First-principles data

ωB97X-D3(BJ) gives the exchange reaction MoO2Cl2(g) + SiH2Cl2(g) → MoH(O)2Cl(g) + SiHCl3(g) an interatomic distance R(Mo-H) of the newly created bond in the first product of 1.70 angstrom, a BO_Mayer(Mo–H) of the new bond in product 1 of 0.93, a Hirshfeld charge of Mo in the first product of 0.86 e, a new Si–Cl bond length in the second product of 2.03 angstrom, a Mayer bond order between the newly bonded Si and Cl atoms in the second product of 1.22 and a Si Hirshfeld charge (product 2) of 0.35 e.
optB88-vdW//rev-vdW-DF2 predicts that the reaction SiO* → O* + Si* on Si-terminated MnP-type RhSi(011) (axes b < a < c) (remark: the same calculation in rev-vdW-DF2 missed its lab check) has an activation barrier relative to the adsorbed reactant of 1.28 eV and a transition-state energy relative to the gas-phase reactant of -1.65 eV.
PBEsol + Boltzmann transport with a constant mean free path predicts that MnP-type palladium monosilicide (structure optimized with r2SCAN, axes chosen so that c > a > b) (remark: the same calculation in r2SCAN missed its lab check) has an apparent carrier density 1/(e·abs(⟨R_H⟩)) at 295 K of 6.43 ×10²² cm⁻³ and a μ_H/λ at 295 K (mean free path λ in nm) of 0.700 cm2/V·s.
transition-state theory on r²SCAN+rVV10 predicts that (1,3-cyclohexadiene)(p-cymene)ruthenium adsorbed on amorphous WO3 with an OH density of 4.1 nm⁻², as a model of native W oxide (lateral cell area: 1.46 nm²) (remark: not checked against measurements; an electron probably moves on adsorption; one patch of a glass that a learned potential made; the adsorbed molecule is an ion) has an activation energy for molecular desorption from the Arrhenius equation at 250 °C of 1.13 eV, a log10 of the pre-exponential for desorption of the adsorbed molecule without reaction, in s⁻¹, at 250 °C of 18.6, a log10(k_des/s⁻¹) for molecular desorption at 150 °C of 5.1, a log10(k_des/s⁻¹) for molecular desorption at 250 °C of 7.7, a log10(k_des/s⁻¹) for molecular desorption at 350 °C of 9.4 and a log10(k_des/s⁻¹) for molecular desorption at 450 °C of 10.7.
harmonic transition-state theory on rev-vdW-DF2 predicts that the reaction Al(CH3CH(CH2)CH3)2(hfac)* → Al(CH3CH(CH2)CH3)2* + hfac* on Al-terminated θ-CuAl2(001) (hfac: hexafluoroacetylacetonate) (remark: this method missed its lab check on barriers; DFT didn't follow the whole path) has a log₁₀ of the forward rate constant k_f (s⁻¹) at 200 °C of 5.2, a log₁₀ of the forward rate constant k_f (s⁻¹) at 300 °C of 6.8, a log₁₀ of the forward rate constant k_f (s⁻¹) at 400 °C of 7.9 and a log10 of the reactive sticking coefficient at 300 °C of 0.0.
ωB97M-V/SMD//B3LYP-D4 gives acid hydrolysis of the Al–Sb bond in the AlSb cluster model Al(OH)2(H2O)-SbH2 by aqueous H3O⁺ (3 extra explicit H2O, [etchant] = 1 M, hydrolysis pathway) (remark: this method missed its lab check; the metal has fewer neighbors than in many solids, so may react far more easily than its film; the metal may hold too few waters; ωB97M-V's barriers on metals are below measured ones) a gas-phase electronic energy component of the Gibbs free energy of activation at 25 °C of 156.8 kJ mol⁻¹, a solvation contribution to the Gibbs free energy of activation (implicit solvent, 25 °C) of -125.4 kJ mol⁻¹, a vibrational zero-point term in the activation Gibbs energy at T = 25 °C of -0.9 kJ mol⁻¹, a thermal enthalpy contribution to the Gibbs free energy of activation at 25 °C of -3.3 kJ mol⁻¹ and a −TΔS‡ at 25 °C of 7.6 kJ mol⁻¹.
ωB97M-V//ωB97X-D3(BJ) predicts that GeF2(NH2)2(g) dissociating to GeF2(NH2)(g) and NH2(g) (remark: not checked against measurements) has a D_0 of 3.79 eV.
ωB97M-V//ωB97X-D3(BJ) gives the dissociation of rearranged CHI3⁺ into CI3⁺ and H in the gas phase (remark: not checked against measurements) a ΔE of dissociation at 0 K of 2.35 eV.
harmonic transition-state theory on r²SCAN+rVV10//rev-vdW-DF2 predicts that the surface reaction SiH2I* → SiHI* + H* on the Ni-terminated δ-Ni2Si(100) surface (axes b < a < c) (remark: the same calculation in rev-vdW-DF2 missed its lab check on barriers; a pose with a barely broken bond is lower) has a log₁₀ of the forward rate constant k_f (s⁻¹) at 200 °C of 7.6, a log₁₀ of the forward rate constant k_f (s⁻¹) at 300 °C of 8.6 and a log₁₀ of the forward rate constant k_f (s⁻¹) at 400 °C of 9.4.
rev-vdW-DF2 predicts that the reaction Sc(cyclo[C(CH2)CHCHCHCH])(MeCp)2* → Sc(MeCp)2* + cyclo[C(CH2)CHCHCHCH]* on Al/Sc-terminated Al3Sc(111) (remark: this method puts whole depositions too far uphill; a bond is so stretched that an adsorbate may be little more than its pieces) has a Δ_rE for separately adsorbed species of -0.37 eV.
ωB97X-D3(BJ) gives gaseous Te(NMe2)(OH) (name: (dimethylamido)(hydroxo)tellurium) a zero-point energy of 2.628 eV.
RPBE//r²SCAN+rVV10 predicts that the etch step *ReF3 + *F → ReF4(g) (the Re is an adatom, and takes F from the terrace) on Re(0001) with 1.0 F/nm² on the terrace (lateral cell area of 1.05 nm²) (remark: not checked against measurements) has a ΔE_r for forming the adsorbed products, before they desorb of 0.39 eV and a reaction energy to the most stable adsorbed product state found of 0.18 eV.
r²SCAN+rVV10 with HSE06 band edges gives Mo at an interstitial site in hexagonal boron nitride (remark: a lower state may be missing) a ZPL position for electron capture by a center of charge +1 of 2.80 eV, a lattice reorganization energy λ (e⁻ capture, initial q = +1) of 0.28 eV, a mean energy of the phonons coupled to electron capture by a center of charge +1 of 129 meV, a S (Huang–Rhys, lower bound) for e⁻ capture at q = +1 of 2.2, a classical activation energy for non-radiative electron capture by a centre of charge +1 of 5.66 eV and a 300 K emission peak width (FWHM) for capture of a CBM electron by the +1 charge state of 0.45 eV.
rev-vdW-DF2 predicts that gaseous Al(NH3)Cl3 (from the crystal with space group Pbca, 8 formula units per primitive cell) has an electric dipole moment of 6.17 D, a lowest harmonic vibrational frequency of 59 1/cm, an average aluminum–chlorine bond length of 2.121 angstrom and an average aluminum–nitrogen bond length of 2.005 angstrom.
r²SCAN+rVV10 gives AlMe3 adsorbed on α-cristobalite SiO2(101) with 4.9 NH2 per nm² (undissociated, 0.61 molecules/nm²) (remark: not checked against measurements; the surface is metastable, as it has a lower form) an E_ads (vs. ½ Al2Me6) of -0.97 eV.
r²SCAN+rVV10 gives a surface Al atom (bonded to 6 Ni and 4 Al, and to B of the adsorbate; 0.1 Å above the adsorbate-free surface's top heavy atom) beside intact adsorbed BH3 on clean NiAl(110) slab (areal coverage of 1.08 per square nanometer) a length of the shortest aluminum–nickel bond of 2.43 angstrom, a distance from Al to its farthest bonded Ni neighbor of 2.58 angstrom, a minimum bond distance r_min(Al–Al) of 2.82 angstrom, a longest Al–Al bond length of 3.00 angstrom and an interatomic distance of the Al-B bond (substrate to adsorbate) of 2.21 angstrom.
rev-vdW-DF2 gives Mo(HN(CH3)2)(NH) adsorbed on Mo/N-terminated β-Mo2N(001) (remark: this method missed its lab check) a formation energy referenced to solid Mo and gas-phase CH4, NH3 and H2 of 1.22 eV.
r2SCAN predicts that Cl at an interstitial site in a-In2O3 (at a site where it rests at charge -1 as a chloride ion, with Cl bonded to In at 2.67 Å, In at 2.84 Å, In at 2.87 Å, In at 2.88 Å, Fermi level at the conduction band minimum, against ½Cl2) (remark: a learned potential made the glass; not checked against measurements; one site in one model) has a defect formation energy, q = -1 of -0.46 eV.
r²SCAN+rVV10 predicts that the 6-cation-layer α-Al2O3(11-20) slab (corundum, R-3c) in vacuum (Miller indices referred to a 4.8 × 4.8 × 13.0 Å cell, 4 H2O adsorbed per 36 Å² surface cell on each side) (remark: not checked against measurements; some molecules are loosely bound and turn easily; sensitive to the arrangement of H) has an average Bader charge on the cations of cation plane 1, counting from the surface of higher vacuum energy of 2.52 e, an average Bader charge on the cations of cation plane 2, counting from the surface of higher vacuum energy of 2.52 e, an average Bader charge on the cations of cation plane 3, counting from the surface of higher vacuum energy of 2.52 e, an average Bader charge on the cations of cation plane 4, counting from the surface of higher vacuum energy of 2.52 e, an average Bader charge on the cations of cation plane 5, counting from the surface of higher vacuum energy of 2.52 e and an average Bader charge on the cations of cation plane 6, counting from the surface of higher vacuum energy of 2.52 e.
r2SCAN predicts that hexagonal B3 Ru7 (P6_3mc) (r²SCAN geometry) has an average Fermi velocity of 2.15 ×10⁵ m/s.
BEEF-vdW on rescaled rev-vdW-DF2 geometries predicts that substitutional O at the Ru site 0.2 Å below the Ru/Si-terminated (110) surface of CsCl-type RuSi (structural relaxation displaces oxygen from the site) (remark: the same calculation in rev-vdW-DF2 missed its lab check on pure metals) has a substitution energy of O for Ru (O referenced to gas-phase H2O minus H2, Ru to solid Ru) of 1.12 eV and a solute segregation energy (zero at the corresponding site 4.2 Å deep, negative where this site is more stable) of -2.78 eV.
PBEsol predicts that randomly distributed H_N substitutional defects in cubic titanium(III) nitride (Fm-3m) (c = 2.9/100 per lattice site, or 6% relative to N sites only) has a density of states at the Fermi level of 0.40 states/(eV atom).
a collision-limit estimate on r²SCAN-D4//PBE0-D3(BJ) predicts that the gas-phase reaction SiH3 → SiH2 + H (remark: not checked against measurements) has an upper limit of log10 k∞ (k∞ in s⁻¹) at 200 °C of -18.9, an upper limit of log10 k∞ (k∞ in s⁻¹) at 300 °C of -12.8 and an upper limit of log10 k∞ (k∞ in s⁻¹) at 400 °C of -8.5.
r²SCAN+rVV10 predicts that SiBr4 adsorbed on the bare (111) facet of Ir (undissociated, 0.98 molecules/nm²) (remark: at best metastable, as a reacted form is lower in r2SCAN+rVV10) has an E_def,surf of 0.19 eV, an E_def(adsorbate) of 3.42 eV, an interaction energy of the deformed adsorbate and surface of -5.64 eV, an E_ads,nl (nonlocal dispersion part of the adsorption energy) of -0.85 eV, a change in vibrational zero-point energy (ZPE) due to adsorption of -0.01 eV and a highest harmonic wavenumber of the adsorbate of 437 1/cm.
HSE06 gives Cu incorporated on the Zn sublattice in wurtzite zinc monoxide (net charge +1, spin quantum number 1, approx. C1 local symmetry) a net spin magnetization summed over all Cu sites of 1.01 electrons, a net spin magnetization summed over all O sites of 0.96 electrons and a net spin magnetization summed over all Zn sites of 0.04 electrons.
r²SCAN+rVV10 predicts that bis(tert-butylimido)bis(dimethylamido)molybdenum adsorbed on a full inhibitor layer of acetic acid (bound by AcOH → C2H3O* + O* + ½ H2; 3.9 per nm²), less one molecule per cell, on pristine Mo(110) (lateral cell area: 1.54 nm²) (remark: not checked against measurements) has an adsorption energy for molecular (undissociated) adsorption, negative if favourable of -1.29 eV.
transition-state theory with Eckart tunneling on PW6B95-D3(BJ)//ωB97X-D3(BJ) predicts that the gas-phase reaction WF6 + C6H5OH → W(OC6H5)F5 + HF (second reactant: a molecular model of a phenolic hydroxyl; surface modeled: an oxidised carbon mask, or a resist) (remark: not checked against measurements) has a log₁₀[k_∞(100 °C)/(cm³ molec⁻¹ s⁻¹)] of -24.9, a log₁₀[k_∞(200 °C)/(cm³ molec⁻¹ s⁻¹)] of -22.8, a log₁₀[k_∞(300 °C)/(cm³ molec⁻¹ s⁻¹)] of -21.5 and a log₁₀[k_∞(400 °C)/(cm³ molec⁻¹ s⁻¹)] of -20.5.
PBE0-D3(BJ)//ωB97X-D3(BJ) predicts that the gas-phase reaction e + Si(SiH3)Cl → SiH3⁺ + SiCl + 2e (remark: not checked against measurements) has a minimum energy thermochemically required for the reaction at 0 K of 10.60 eV.
r2SCAN predicts that substitutional Ru on Mo sites at the (112)[1-10] symmetric tilt grain boundary of C11b-MoSi2 (0.82 nm² per solute atom) (remark: not checked against measurements) has an energy of the solute at its most stable segregation site minus that on a substitutional site in bulk MoSi2 of -0.44 eV.
r2SCAN predicts that Nb on Hf's site next to interstitial H in monoclinic HfO2 (P21/c) (charge +1, C1 symmetry, atom: the defect's H, with 1 O and 1 Nb as neighbours) has a valence angle ∠(O–H–Nb) of 66 deg, a H···A distance (A = nearest acceptor faced by O–H, here O) of 1.92 angstrom, a donor–acceptor distance d(O···O) for the closest acceptor faced by O–H of 2.59 angstrom and an O–H···O bond angle for the closest acceptor that O–H points towards of 123 deg.
LAK on r²SCAN geometries gives Mg-doped InP (F-43m, 6.25% of In sites substituted, 1.2×10²¹ cm⁻³) (non-SOC calculation, ordered array of charge-neutral dopants, undoped r2SCAN+rVV10 cell parameters) (remark: the same calculation in HSE06 missed its lab check) a computed doped-minus-undoped band gap difference using the host-like band edges of 0.103 eV.
r²SCAN+rVV10 predicts that wurtzite Al0.75Sc0.25N with 2.08% In on the cation sublattice (zero stress, one Al35Sc12InN48 SQS supercell, coherent switching path through the planar layered-hexagonal structure) has an average anion displacement during polarization switching, measured against the cations of 1.109 angstrom and an effective charge of an anion over its travel of -3.00 e.